First-principles data

ωB97X-D3(BJ) predicts that the product adduct in the gas-phase ligand-exchange reaction of SnCl<sub>2</sub> with AlH<sub>3</sub> to give SnHCl and AlH<sub>2</sub>Cl (singlet) has a Mayer bond order of the additional Cl–Al bond between the two reactants of 0.75 and a sum of Hirshfeld charges on the atoms of the first reactant of 0.00 e.
ωB97X-D3(BJ) predicts that the product adduct in the gas-phase ligand-exchange reaction of ZnCl<sub>2</sub> with AlH<sub>3</sub> to give ZnHCl and AlH<sub>2</sub>Cl (singlet) has a Mayer bond order of the additional Cl–Al bond between the two reactants of 0.73 and a sum of Hirshfeld charges on the atoms of the first reactant of 0.04 e.